With r2SCAN+rVV10, we obtain for the ligand transfer F* + Sn(acac)2 → acac* + SnF(acac), which hands acac to a top Hf atom (originally bonded to 5 F and 3 O) on fluorinated monoclinic HfO2(-111), with 18.3 F per nm² (1.31 nm² cell) (remark: crowded by its periodic images; the starting site has a lower form; the surface is metastable, as it has a lower form) a zero-point correction to the activation barrier from the adsorbed state of 0.00 eV and a ZPE correction to the transition-state energy (vs. separated reactants) of -0.01 eV.
With rev-vdW-DF2, we obtain for c-C(C)CCCHCHCH/Ru(10-15) (remark: this method missed its lab check) a formation energy w.r.t. CH4(g) + H2(g) of 6.57 eV.
Calculations on an inhibitor layer of 2,2,6,6-tetramethyl-3,5-heptanedione (enol) (bound by Hthd → C11H19O2* + ½ H2) on bare molybdenum(110) (1.54 nm² cell) with rev-vdW-DF2//r2SCAN+rVV10 (remark: r2SCAN+rVV10 missed its lab check on layers' densities and losses) yield a mean reaction energy of the molecules added between 0 and 0.7 per nm² of -3.44 eV, a mean reaction energy of the molecules added between 0.7 and 1.3 per nm² of -3.42 eV and a mean reaction energy of the molecules added between 1.3 and 2 per nm² of -1.33 eV.
Calculations on GaN (P63mc) (wurtzite structure, under a constant hydrostatic pressure of 4 GPa, in tension along [0001], other stresses relaxed, stress and strain counted from the hydrostatic state) with DFT (r2SCAN) yield a volumetric strain at a tensile strain of 1% of 0.6 %, a volumetric strain at a tensile strain of 2.5% of 1.5 %, a volumetric strain at a tensile strain of 5% of 3.2 %, a volumetric strain at a tensile strain of 7.5% of 5.0 %, a volumetric strain at a tensile strain of 10% of 6.9 % and a volumetric strain at a tensile strain of 12.5% of 9.1 %.
With ωB97M-V/SMD//B3LYP-D4, we obtain for the second intermediate in the aqueous cleavage of the Si-Si bond of Si(SiH3)2(OH)-SiH3 (a cluster model of silicon) by OH⁻ with N(CH3)4⁺ (3 further explicit waters, etchant at 1 mol/L, its parts already together, associative path; at this point: with the bond broken and a new group on the center) an IAO atomic charge at the Si centre of 1.05 e and an IAO-derived partial atomic charge on the Si being displaced of -0.26 e.
Calculations on substitutional Mn on the Al site at the (10-10) IDB* in AlN (P63mc) (charge -1) with DFT (r2SCAN) yield a Bader charge of Mn at the site nearest the fault plane of 1.28 e, a nearest-neighbor distance of Mn on the site nearest the fault plane of 2.025 Å, a Bader charge on Mn in the bulk-like region far from the fault of 1.29 e and a nearest-neighbor distance of Mn far from the fault of 2.05 Å.
With DFT (r2SCAN), we obtain for the 96 O atoms in low-density amorphous InGaZnO4 (5.53 g/cm³) (defect-free, quenched sample 4) (remark: not checked against measurements; a learned potential made the glass) an initial-state O 1s core-level shift (CLS) from the mean binding energy of all O sites, averaged over the 5 with 3 In nearest neighbours of -0.49 eV, a mean initial-state O 1s core-level shift (CLS) of the 3 sites with 3 In and 1 Zn nearest neighbours, relative to the mean binding energy of all O sites of 0.09 eV, a mean initial-state O 1s core-level shift (CLS) of the 10 sites with 1 In and 2 Ga nearest neighbours, relative to the mean binding energy of all O sites of 0.36 eV, a mean initial-state O 1s BE shift from the all-site mean for the 15 sites with 1 In, 1 Ga and 1 Zn nearest neighbours of -0.23 eV and a mean initial-state O 1s BE shift from the all-site mean for the 9 sites with 1 In, 1 Ga and 2 Zn nearest neighbours of 0.07 eV.
With LAK on r2SCAN geometries, we obtain for an O atom (bonded to 3 In and 1 Ga; 3.84 Å from the defect) at interstitial H (charge -1; as a hydroxyl; nearest metals In at 2.7 Å, In at 2.7 Å, In at 2.7 Å, In at 2.8 Å and In at 2.9 Å) in amorphous indium gallium oxide with an atomic In:Ga ratio of 3:1 (remark: such values missed their lab check; a learned potential made the glass; it may ionize in a larger cell; metals trap two of the electrons, and in HSE06 such forms are almost never as stable as charge +1) a ¹⁷O quadrupolar coupling constant C_Q of -2.20 MHz.
With r2SCAN-D4//PBE0-D3(BJ), we obtain for gaseous RuF3 an energy of the doublet relative to the quartet of 55.3 kJ/mol.
With harmonic transition-state theory on r2SCAN+rVV10//rev-vdW-DF2, we obtain for the surface reaction Ti(CH3C(CH3)O)(ads) → Ti(ads) + CH3C(CH3)O(ads) on Al3Ti(110) (Al termination) (remark: the same calculation in rev-vdW-DF2 missed its lab check on barriers) a log10 of the site-normalized backward rate constant in s⁻¹ at unit coverages, 300 °C of 9.1.
Calculations on Ti replacing Zr in m-ZrO2 (charge +2, spin 1, about C1 symmetry, nucleus: Zr with 7 O at 2.02 to 2.33 Å, 2.33 Å from the atom with the most spin) with hybrid DFT (HSE06) (remark: not checked against measurements; a lower, rearranged state exists) yield an e²qQ/h (⁹¹Zr) of 30.4 MHz and an EFG asymmetry parameter η of 0.21.
Calculations on an O atom (neighbours Zn at 1.89 Å (which has 4 O), Zn at 1.96 Å (4 O), In at 2.05 Å (6 O)) in amorphous oxide with a metal composition of In:Ga:Zn = 1:3:6 (defect-free, quenched sample 4) with r2SCAN ΔSCF (remark: not checked against measurements; a learned potential made the glass) yield an EB(O 1s) − ⟨EB(O 1s, defect-free film)⟩ of -0.58 eV.
Calculations on the gas-phase EI fragmentation pathway MoCl(CO) + e⁻ → Mo(CO) + Cl⁺ + 2e⁻ with PBE0-D3(BJ)//ωB97X-D3(BJ) (remark: not checked against measurements) yield a thermodynamic threshold energy at 0 K of 17.72 eV.
Calculations on an overlayer of CH3CH(CH3)O on the TiSi2(131) slab terminated by both Si and Ti atoms (Strukturbericht C54, bulk axes a < b < c) (1.11 nm² cell) with rev-vdW-DF2 yield a work function of the adsorbate-covered surface at 0.9 per nm² of 4.14 eV, an average Bader charge per adsorbate at a coverage of 0.9 nm⁻² of -0.52 e, a work function of the adsorbate-covered surface at 1.8 per nm² of 3.98 eV, an average Bader charge per adsorbate at a coverage of 1.8 nm⁻² of -0.52 e, a work function of the adsorbate-covered surface at 2.7 per nm² of 3.86 eV and an average Bader charge per adsorbate at a coverage of 2.7 nm⁻² of -0.52 e.
Calculations on Zr3Cu4Si4 (Immm) (r2SCAN structure, axes a < b < c) with r2SCAN + Boltzmann transport with a constant relaxation time (remark: this method missed its lab check on Hall coefficients for a constant mean free path) yield a 295 K ordinary Hall coeff. (low field, B along a, − for electrons, + for holes) of -0.492 ×10⁻¹⁰ m³/C, an initial slope dρ_H/dB of the ordinary Hall resistivity for B ∥ b at 295 K (negative if electron-like) of 4.07 ×10⁻¹⁰ m³/C, a low-field ordinary Hall coefficient RH at 295 K for B ∥ c of 7.84 ×10⁻¹⁰ m³/C and a low-field ordinary Hall constant at 295 K, averaged over field directions (positive if hole-like) of 3.81 ×10⁻¹⁰ m³/C.
Calculations on polar orthorhombic (Pca21) ZrO2 with Y on 6.25% of the cation sites and compensating vacancies on 1.56% of the O sites ((001) film at -1% biaxial strain, one quasi-random Zr30Y2O63 cell, uniform polarization reversal through the tetragonal structure) with DFT (PBEsol) (remark: the same calculation in r2SCAN+rVV10 missed its lab check; real films switch at far lower fields) yield a forward intrinsic coercive field (maximum-slope estimate from the switching path) of 7.3 MV/cm and an intrinsic Ec from the steepest slope of the path (backward) of 5.2 MV/cm.
With ωB97X-D3(BJ), we obtain for the product complex of the gas-phase reaction Hf(N(CH3)2)4 + SiH3NHSiH3 → Hf(N(SiH3)2)(N(CH3)2)3 + HN(CH3)2 (singlet; second reactant: a molecular model of an imide bridge; surface modeled: silicon nitride) a r(H–N) for the bond made in the reaction of 1.02 Å and a Mayer bond index of the H-N bond that the reaction creates of 0.93.
Calculations on gaseous MoO2(acac)2 (name: bis(acetylacetonato)dioxomolybdenum) with ωB97M-V without VV10//ωB97X-D3(BJ) (remark: not checked against measurements) yield a mean electronic polarisability at zero frequency of 27.4 Å^3.
With CCSD(T)//ωB97X-D3(BJ), we obtain for the reaction WH2(g) + e⁻ → WH⁺(g) + H(g) + 2e⁻ (remark: not checked against measurements) a thermodynamic threshold energy at 0 K of 10.79 eV.
Calculations on the second intermediate in the aqueous cleavage of the Sc-N bond of Sc(OH)2(H2O)-NHSc(OH)2(H2O) (a cluster model of ScN) by H2O2 (keeping its O-O bond) (3 further explicit waters, etchant at 1 mol/L, a path on which the metal first binds the new group; at this point: with the bond whole and a new group other than water on the metal) with ωB97M-V/SMD//B3LYP-D4 yield a Wiberg bond order between the central Sc and the leaving N of 0.45, an IAO atomic charge at the Sc centre of 1.36 e and an IAO-derived partial atomic charge on the N being displaced of -1.01 e.
Calculations on the reaction HCl* + O* → OH* + Cl* on Al/Rh-terminated RhAl(110) with RPBE//rev-vdW-DF2 (remark: no saddle, as the path falls straight to the products; the top lies below the separated reactants or products) yield an activation energy along the proposed path, from separately adsorbed reactants of -0.09 eV.
With DFT (r2SCAN), we obtain for polar orthorhombic (Pca21) HfO2 with Ba on 9.38% of the cation sites and compensating vacancies on 4.69% of the O sites (stress-free, one quasi-random Hf29Ba3O61 cell, single domain, axis 1 the long one and 3 along the polarization as counted from fluorite) (remark: not checked against measurements; a more distorted form of the stress-free polar phase is lower) a piezoelectric constant e33 of -1.72 C/m2, a piezoelectric constant e31 of -2.07 C/m2, a piezoelectric constant e32 of -1.88 C/m2, a piezoelectric constant e15 of -0.34 C/m2 and a piezoelectric constant e24 of 0.30 C/m2.
With LAK on r2SCAN geometries, we obtain for an In atom (bonded to 5 O; 3.66 Å from the defect) at an O vacancy holding one H (charge -1; as H on metal; the missing O was bonded to 3 In and 1 Ga; nearest metals Ga at 1.6 Å, In at 1.7 Å, In at 2.3 Å, In at 2.5 Å and Ga at 3.7 Å) in amorphous oxide with a metal composition of In:Ga:Zn = 3:2:1 (remark: such values missed their lab check, which had only other elements; a learned potential made the glass; it may ionize in a larger cell; metals trap two of the electrons, and in HSE06 such forms are almost never as stable as charge +1) a ¹¹⁵In quadrupolar coupling constant C_Q of 227 MHz.
Calculations on the gas-phase reaction Pt(C5Me5)Me3 → Pt(C5Me5)Me2 + Me with a collision-limit estimate on ωB97M(2)//PBE0-D3(BJ) (remark: not checked against measurements) yield a log10 of the upper-bound first-order rate constant (s⁻¹) in the high-pressure limit at 200 °C of -6.4, a log10 of the upper-bound first-order rate constant (s⁻¹) in the high-pressure limit at 300 °C of -2.0 and a log10 of the upper-bound first-order rate constant (s⁻¹) in the high-pressure limit at 400 °C of 1.1.
Calculations on an O atom (bonded to 3 Ga; 3.49 Å from the defect) at an O vacancy (charge +2; the missing O was bonded to 3 Ga; nearest metals Ga at 1.7 Å, Ga at 2.0 Å, Ga at 2.0 Å, Ga at 3.0 Å and Ga at 3.5 Å) in a-Ga2O3 with DFT (r2SCAN) (remark: not checked against measurements; a learned potential made the glass; includes a lasting rearrangement of the glass; without the cell's charged background, about 0.2 eV higher per unit of positive charge; with the core hole its sign may differ) yield an initial-state O 1s core-level binding energy shift relative to the O average in the defect-free film of 0.89 eV and an O 1s binding energy shift in the initial-state approximation, relative to the same atom without the defect of 0.49 eV.
With scalar-relativistic CCSD(T), we obtain for a free pair of neutral neon and selenium atoms (lowest electronic state found, relative to the separate atoms) (remark: not checked against measurements) an interatomic potential at 0.15 Å of 11265.0 eV, an interatomic potential at 0.2 Å of 6529.5 eV, an interatomic potential at 0.25 Å of 4169.7 eV, an interatomic potential at 0.3 Å of 2739.2 eV, an interatomic potential at 0.35 Å of 1859.6 eV and an interatomic potential at 0.4 Å of 1302.1 eV.
Calculations on the aqueous cleavage of the Si-O bond of Si(NH2)3-OSiH3 (a cluster model of silicon oxynitride) by HF2⁻ (3 further explicit waters, etchant at 1 mol/L, associative path) with LC-ωPBE-D3(BJ)/SMD//B3LYP-D4 (remark: this method missed its lab check; probably overstates the barrier, as another protonated group would leave first) yield a largest free energy barrier at 25 °C measured from the reactants or any preceding minimum of 87.6 kJ/mol and a decadic logarithm of the Eyring–Polanyi rate per bond in s⁻¹ at 25 °C with etchant at 1 mol dm⁻³ of -2.5.
With ωB97M-V/SMD//B3LYP-D4, we obtain for aqueous-phase HF2⁻-induced Zn–O cleavage of Zn(OH)(H2O)2–OSn(OH)3 (a cluster representing an oxide of In, Ga, Zn or Sn, such as IGZO or ITO) (3 further explicit waters, etchant at 1 mol/L, a path on which the metal first binds the new group) (remark: this method missed its lab check; includes the metal's uptake of water; the metal may hold too few waters; forms with a further bridge, which can be much lower, were left out) a ΔG of the product complex vs. separated reactants (25 °C) of -95.8 kJ/mol.
Calculations on interstitial B at the metastable form of the coincidence interface of IrAl(110) with O-terminated α-quartz SiO2(0001) (one solute atom per 1.27 nm², matched at 10:6 surface cells, rotated by 0°, SiO2 strained by 1.4% and -0.6%) with RPBE (remark: the same calculation in r2SCAN missed its lab check; an idealized interface, with no sites tried inside the SiO2; the partner has distorted; the clean interface may be only metastable; the conductor would break within itself first; the fracture surfaces are metastable; the bare oxygen-rich face may have a lower form) yield a ΔW_sep per solute atom (Rice-Wang), solute on the IrAl fracture surface, negative for embrittlement of 0.16 eV.
With ωB97X-D3(BJ), we obtain for gaseous MoCp2(NH2)2 (name: diamidobis(cyclopentadienyl)molybdenum) a Hirshfeld partial charge on molybdenum of 0.57 e, a partial charge per Cp ligand (Hirshfeld) of -0.04 e and a Hirshfeld charge per amido ligand of -0.25 e.
With PBE0-D3(BJ)//ωB97X-D3(BJ), we obtain for electron-impact dissociative attachment of NbO2Cl gas forming NbO2 and Cl⁻ (remark: not checked against measurements) a thermodynamic threshold energy at 0 K of 1.14 eV.
Calculations on the reaction hexyne → C6H10* (in which the surface's Si-Si bond parts; hexyne = 3-hexyne) on Si(100)-(2×1):H with one H per dimer atom (1.18 nm² cell) with HSE06-D3(BJ)//r2SCAN+rVV10 (remark: not checked against measurements) yield an energy change of reaction from isolated reactants to adsorbed products of -1.97 eV.